formula, system, method, remark, ΔEB(Hf 4f7/2) relative to the substrate line [eV], initial-state contribution to the Hf 4f7/2 core-level shift relative to the substrate peak [eV], final-state relaxation term in BE(Hf 4f7/2) − BE(substrate Hf 4f7/2) [eV]
"hydroxylated monoclinic HfO2(-111) surface (2.3 terminal OH/nm², 2.3 bridging OH/nm²)", "Hf atom (in C16H41HfN4; bonded to 4 N, and to O of the surface) of reacted Hf(NEt2)4 (turned into C16H41HfN4 (with H from the slab, on O)), areal coverage of 0.57 per square nanometer", r2SCAN ΔSCF on r2SCAN+rVV10 geometries, "its lab check passed, but had no case like this; other products may be lower; less sure for a transition metal in a compound", -1.23, -1.18, -0.05